crystal; symmetry; case; functional; remark; result
GaH5Na2; P4/mmm, #123; -; PET-OMAD-S (machine-learned potential); -; frequency of the lowest Γ-point optical mode (negative values denote imaginary frequencies) -239.2 cm^-1
Ge2HfRu4Si2Zr2; Immm, #71; in the HfZr2Ni4Ge2Si2 lattice; GGA-PBEsol; -; B0 293 GPa
BaO3Pd; P63mc, #186; in the CaPdO3 lattice; MGGAC; doubtful; harmonic average of the effective mass of holes over crystal directions 2.050 m_e
W4Ag; I4/m; -; GGA-PBEsol; -; "DOS within ~0.2 eV of EF 0.762 states/eV per atom; VRH shear modulus G 83.80 GPa; Young's modulus (Voigt–Reuss–Hill average) 227.7 GPa; C11 381.8 GPa; C12 172.8 GPa; C13 234.2 GPa"